formula; system; method; min. d(Zr–Ir), adsorbate Zr to surface Ir [Å]
ZrCl₄ on clean Ir(111); adsorbed as the whole molecule, 0.98 per square nanometre; vdW-DF2; 2.60